Simulation summary

FeMgTe2 (#115) | revPBE (remark: not the ground state; without LO-TO splitting) | highest optical phonon frequency at Γ: 256 cm⁻¹
CsCl-type RuSi (#221), -1.5% uniaxial strain along [001] | DFT-PBEsol (remark: without LO-TO splitting) | highest optical phonon frequency at Γ: 248 cm⁻¹
MoSeTe (#187) | r²SCAN+D3(BJ) (remark: without LO-TO splitting) | highest optical phonon frequency at Γ: 342 cm⁻¹
FeBr3 (#148), +2.4% biaxial strain in the (0001) plane, other dimensions held | rVV10 (remark: without LO-TO splitting) | highest optical phonon frequency at Γ: 183 cm⁻¹